Computed values

At the transition-state theory on ωB97M-V//r2SCAN+rVV10 level, tris(tert-butoxy)(hydroxy)silane adsorbed on a full inhibitor layer of (dimethylamino)trimethylsilane (bound by SiMe3(NMe2) + H* → SiC3H9* + C2H7N; 2.8 per nm²), less one molecule per cell, on amorphous SiO2 with 4.1 OH per nm² (1.45 nm² cell, gas at 10 Pa) (remark: not checked against measurements; one patch of a glass that a learned potential made; the slab has a lower form; with estimated vibrations) shows a log10 of the equilibrium fractional coverage of the molecular (non-dissociated) precursor state at 250 °C, ignoring its reactions of -6.6. According to transition-state theory on optB88-vdW//r2SCAN+rVV10, Co(CO)3(NO) adsorbed on a full inhibitor layer of butanethiol (bound by BuSH → C4H9S* + ½ H2; 6.1 per nm²) on pristine Cu(111) (10 Pa gas pressure, 1.48 nm² cell) (remark: not checked against measurements; with estimated vibrations) has a log10 of the equilibrium fractional coverage of the molecular (non-dissociated) precursor state at 250 °C, ignoring its reactions of -9.3.